Simulation summary

r2SCAN+D3(BJ) predicts that BaRaCaSeO6 (F-43m) (on the lattice of BaRaCaTeO6) has a static dielectric constant of 19.9.

PBEsol gives Ga₂Sr₃O₆ (I4/mmm) a static dielectric constant of 17.4.

PBEsol predicts that Al₅P₃Sb₂ (R3m) (remark: doubtful) has a static dielectric constant of 12.0.

PBEsol predicts that ZnMgTe₂ (Pmc2₁) (ε_biax = -1.2% in the (100) plane) has a static dielectric constant of 9.4.

r²SCAN predicts that ScSbF₆ (C2/m) (lattice fixed to that of InSbF₆) has a static dielectric constant of 18.2.

PBEsol predicts that Al4NP2As (Pmm2) (-1% uniaxial strain along [001]) (remark: doubtful) has a static dielectric constant of 13.0.

r²SCAN predicts that Zn₃Cd₂S₂Se₃ (Imm2) (ε_biax = +1% in the (001) plane) has a static dielectric constant of 9.7.

r²SCAN predicts that HfNb2O7 (Pa-3) (on the lattice of HfV2O7) has a static dielectric constant of 10.8.

PBEsol gives KHO (P2₁) a static dielectric constant of 8.6.

PBEsol+U predicts that ZnCdMg₂O₄ (P4̄2m) has a static dielectric constant of 7.9.

r²SCAN predicts that InYSe₃ (Pnma) has a static dielectric constant of 28.9.

r²SCAN gives ZrBi₂CaO₆ (R3) (under an applied pressure of 6 GPa) a static dielectric constant of 37.7.

PBEsol gives magnesium titanium trioxide (Cmc2₁) (remark: doubtful: two programs disagree under PBEsol) a static dielectric constant of 335.4. Measurements on MgTiO3 (R-3) find a static permittivity of 17.

PBEsol predicts that MgCa₂AsSb (Cmc2₁) (remark: doubtful) has a static dielectric constant of 16.9.

PBEsol gives Cd₃Mg₂S₅ (Imm2) (ε_biax = +2% in the (100) plane) a static dielectric constant of 8.6.

PBEsol gives ZnCd₂BeS₄ (R3m) (under uniaxial strain of +1.2% in the [112̄0] direction) a static dielectric constant of 9.7.

r2SCAN+D3(BJ)-ATM predicts that Cd₃ZnBa₂O₆ (C2) (remark: doubtful) has a static dielectric constant of 37.6.

PBEsol gives NaLiCdO2 (P3m1) (remark: doubtful) a static dielectric constant of 11.0.

r²SCAN predicts that MgV2S6 (C2/m) (-3% biaxial strain in the (001) plane) (remark: doubtful) has a static dielectric constant of 16.6.

PBEsol gives AlInBP₃ (Cm) (remark: doubtful) a static dielectric constant of 12.9.

PBEsol gives vacancy-ordered double perovskite Cs2HfBr6 (Fm-3m) a static dielectric constant of 7.4.

PBEsol predicts that YSbO2S (P3m1) has a static dielectric constant of 41.9.

r2SCAN+D3(BJ)-ATM gives SrLaAsS (R3m) (+5.4% shear strain between [11-20] and [0001]) (remark: doubtful) a static dielectric constant of 20.2.

PBEsol gives Au₂AgLiNa₂C₆ (C2) a static dielectric constant of 6.5.